First-principles data

At the DFT-LDA level, monoclinic LaScGe2O7 in C2 (remark: doubtful: it includes the strain energy of another functional's geometry) shows a formation energy from the elements of -2.84 eV atom⁻¹.

According to r²SCAN, orthorhombic Sr3SSe2 in Immm has a theoretical Eg of 2.71 eV.

According to GGA-PBEsol, tetragonal W3Ta in P4/mmm has a θD^el of 349.1 K.

According to DFT-LDA, monoclinic Pb2SiGe3 in Cm (at 4 GPa) has a DOS within ~0.2 eV of EF of 0.042 states/eV per atom.

At the HSE level, orthorhombic PtRh2Zn in Cmmm shows a volume of 13.9 Å³ per atom.

According to r²SCAN+D3(BJ)-ATM, Mo2C in P-3m1 has a volume of 12.4 Å³ per atom.

At the HSE level, monoclinic CdMg3S2Te2 in Pm (+1.5% biaxial strain in the (001) plane, other dimensions held) shows a theoretical lowest direct bandgap of 1.854 eV.

At the GGA-PBEsol level, rocksalt SrSe shows an isotropic Poisson ratio (VRH) of 0.235, an aggregate compressional wave velocity VP of 4.262 km s⁻¹, a polycrystalline shear wave velocity of 2.508 km s⁻¹ and a θD^el of 267.1 K.